DFT results

At the PBE level, Tl2ZnI3Cl (P21) (remark: doubtful: the cell and its end members may not have kept one structure) shows a Tl₂ZnI₄–Tl₂ZnCl₄ mixing energy (P21 endmembers as reference) of 1.807 meV/atom.